At the r2SCAN+D3(BJ)-ATM level, La1 O2 Sc1 Se2 [Aea2, orthorhombic] (remark: doubtful: the cell and its end members may not have kept one structure) shows an enthalpy of mixing ΔH_mix from the Cmce end members ScSeO and LaSeO of 56.34 meV/atom.
According to HSE06 hybrid DFT, LaSc3Se4O4 [C2] (remark: doubtful: the cell and its end members may not have kept one structure) has an enthalpy of mixing ΔH_mix from the Cmce end members ScSeO and LaSeO of 29.02 meV/atom.